First-principles data

Cu3In3Sr (Pmmn)
functional: DFT-r2SCAN
D(EF): 0.31 per eV per atom

Zr3AuN (Pm-3m)
functional: DFT-r2SCAN
D(EF): 0.56 per eV per atom

AlSc14Zr (Amm2)
functional: DFT-r2SCAN
D(EF): 0.97 per eV per atom

RhTiZr (P4/nmm)
functional: DFT-r2SCAN
D(EF): 0.60 per eV per atom

Co2DyIn (Pmma)
functional: DFT-r2SCAN
D(EF): 0.55 per eV per atom

AlB2Fe5Mo2 (P4/mbm)
functional: DFT-r2SCAN
D(EF): 0.41 per eV per atom

ordered HgTe0.2Se0.8 (P3m1)
functional: r²SCAN+rVV10
D(EF): 0.028 per eV per atom

Y7Fe4C9 (C2/m)
functional: DFT-r2SCAN
D(EF): 0.15 per eV per atom